Simulation summary

Task: estimate the r2SCAN result for LaCo3B (space group No. 74).
Answer: electric field gradient V_zz at La -6.99 ×10²¹ V/m², EFG asymmetry (La) 0.51, magnitude of the La quadrupole coupling constant 34.8 MHz, maximum lanthanum nuclear quadrupole resonance (NQR) frequency 7.26 MHz, electric field gradient V_zz at B -0.87 ×10²¹ V/m² and EFG asymmetry (B) 0.12

Task: estimate the r2SCAN result for CaCu8As4 (space group I4/m).
Answer: electric field gradient V_zz at Ca -0.76 ×10²¹ V/m², EFG asymmetry (Ca) 0.00, magnitude of the Ca quadrupole coupling constant 0.746 MHz, maximum calcium nuclear quadrupole resonance (NQR) frequency 0.160 MHz, electric field gradient V_zz at As -3.87 ×10²¹ V/m² and EFG asymmetry (As) 0.12